Calculated properties

crystal  system  functional  remark  ⁹¹Zr isotropic hyperfine coupling constant [MHz]
baddeleyite (ZrO₂)  Fᵢ–Hᵢ center, charge -1, spin 1/2, about C1 symmetry, nucleus: Zr with 7 O at 2.08 to 2.27 Å, 3.24 Å from the atom with the most spin  PBEsol on HSE06 geometries  hardly checked against measurements for such a metal; this charge is never the stable one; much of the isotropic part may be the PAW potential's error; the isotropic part is numerically unsure by about 3 MHz; the orbital term is left out, and may be large; the isotropic part lacks core polarization  20.3